Ba2Ir3AgSn4 (space group C222), Bi substituting for Sn (site 1 of 3), 1 in 12 by DFT-LDA => near-Fermi-level density of states (DOS, window half-width ≈ 0.4 eV) 0.680 states/eV per atom
BaIrP (space group P213), Sb substituting for P, 1 in 16 by r²SCAN => near-Fermi-level density of states (DOS, window half-width ≈ 0.4 eV) 0.300 states/eV per atom
AlSb (100) surface (space group P42/mnm, tetragonal), 7.5 Å thick film by PBEsol+D3(BJ) (remark: doubtful: it includes the strain energy of another functional's geometry) => surface formation energy 0.4 J/m^2
Y2AuSi2 (100) surface (space group P4/mbm, tetragonal), 10.2 Å thick film by BLYP (remark: doubtful: it includes the strain energy of another functional's geometry) => surface formation energy 0.9 J/m^2
Nb3Si2 (space group P4/mbm, tetragonal) by HSE12 => near-Fermi-level density of states (DOS, window half-width ≈ 0.4 eV) 0.400 states/eV per atom
SrPdAuAs2 (100) surface (space group P4/nmm, tetragonal), 4.5 Å thick film by GGA-PBEsol => computed bandgap 0.0 eV
K2H2FeOF5 (space group C2/c, monoclinic) by GGA-PBEsol => largest on-site spin moment 4.013 Bohr magnetons
Y2Ni3ZnGe4 (space group P-4m2, tetragonal) by DFT-LDA => near-Fermi-level density of states (DOS, window half-width ≈ 0.4 eV) 0.417 states/eV per atom
Np2Pt2In (space group P4/mbm, tetragonal) by OFR2 (remark: doubtful: it includes the strain energy of another functional's geometry) => ΔHf -0.5 eV/atom
La2OSe2 (space group Cmc21), (100) surface, 4.2 Å film by HSE => mean nearest-neighbour distance 2.493 Å, extent of the slab's atomic coordinates along the surface normal 5.641 Å, min. internuclear distance 2.204 Å
Ga2Al2NP3 (space group Cm), (010) surface, 5.5 Å film by DFT-LDA (remark: doubtful: it includes the strain energy of another functional's geometry) => surface formation energy 1.1 J/m^2
MnFeZrSi2 (space group I-4m2, tetragonal), Zr-site Mo (Mo_Zr), 1 out of 5 by r2SCAN+rVV10 (remark: doubtful: it includes the strain energy of another functional's geometry) => ΔE_sub 2.7 eV
ScInN2 (space group Pmc21, orthorhombic) by r²SCAN => ΔHf -1.0 eV/atom
Ta3Pd (space group Cmmm, orthorhombic) by HSE => near-Fermi-level density of states (DOS, window half-width ≈ 0.2 eV) 0.775 states/eV per atom, average band velocity magnitude at EF 4.776 10⁵ m/s
Ti2In (space group P63/mmc, hexagonal) by GGA-PBEsol => near-Fermi-level density of states (DOS, window half-width ≈ 0.4 eV) 1.261 states/eV per atom
Ti2MnFe (space group Fm-3m), neutral Fe-on-Mn antisite, 32-atom cell by PBEsol+DMFT => maximum PM-phase persistent d-shell moment 0.392 Bohr magnetons, maximum short-time (τ = 0) d-shell moment 1.899 Bohr magnetons
Mn2RuC6N6 (space group P-31m, trigonal), neutral vacant N site (Va_N), 30-atom cell, μi = μi(pure element) by GGA-PBEsol (remark: doubtful: the cell isn't fully relaxed) => formation enthalpy 3.3 eV
Zr2PtSi2Ge (space group Pmn21) by PET-OMat-S (machine-learned potential) (remark: without LO-TO splitting) => top zone-centre optical mode 340 cm-1
RbCl3 (100) surface (space group P-1, triclinic), 22.0 Å thick film by HSE => computed direct gap Eg,dir 3.832 eV
zinc-blende GaN (space group F-43m), Pt substituting for Ga, 1 in 27 by EV93 => total spin magnetic moment of the cell 3 Bohr magnetons, largest on-site spin moment 1.375 Bohr magnetons
GaAl2AsSb2 (100) surface (space group I-4m2, tetragonal), 6.4 Å thick film by GGA-PBEsol => surface formation energy 0.7 J/m^2
PdCu2Sn4 (10-11) surface (space group R-3m, rhombohedral), 11.0 Å thick film by GGA-PBEsol => surface formation energy 0.8 J/m^2
In6P2As3Sb (space group P3m1, trigonal), P-site Sn (Sn_P) (site 1 of 2), 1 out of 6 by r²SCAN => unit-cell parameter a 4.037 Å, c 20.00 Å, average bond length at the dopant site (6 nearest neighbors) 3.005 Å, volumetric strain based on volume per atom 1.842 %
Ti6Al2N (space group P-3m1), Ga substituting for Al, 1 in 6 by BEEF-vdW (remark: doubtful: it includes the strain energy of another functional's geometry) => ΔE_sub -0.1 eV